compound & space group & case & functional & remark & result \\
\hline
Au3Mg2 & P-3m1 & (0001) surface, 16.8 Å film & PBE+D3(BJ) & doubtful & D(E) averaged from about 0.2 eV below to about 0.2 eV above EF 0.376 states/eV per atom \\
VCrCSi & R3m & - & rSCAN & - & D(E) averaged from about 0.4 eV below to about 0.4 eV above EF 0.507 states/eV per atom; spin polarization near EF 2.07 %; largest atomic spin magnetic moment 2.438 μ_B \\
Si5C3 & Cm & (010) surface, 8.0 Å film & PBEsol & doubtful: the cells may differ in a second way, such as a distortion that only some of them made, so their differences needn't come from the stated change & D(E) averaged from about 0.2 eV below to about 0.2 eV above EF 0.096 states/eV per atom \\
BaYbPBr & R3m & - & SevenNet-l3i5+D3(BJ) (machine-learned potential) & - & formation energy from the elements -1.66 eV/atom \\
Si3C & R3m & - & PET-OMAD-S (machine-learned potential) & - & formation energy from the elements 0.24 eV/atom \\
YSeH & P-6m2 & neutral Y vacancy, 24-atom cell & PBE & doubtful: the moment doesn't fit the electron count, so bands are partly filled on this k-mesh & total magnetic moment per cell 0.826 μ_B; largest atomic spin magnetic moment 0.053 μ_B \\
rock salt InN(001) & - & 4.7 Å slab & LDA & - & surface energy γ 1.02 J m⁻² \\
MgGeN2 & R-3m & Ag substituting for Mg, 1 in 7 & PBE+D3(BJ) & - & total magnetic moment per cell 1 μ_B; largest atomic spin magnetic moment 0.215 μ_B \\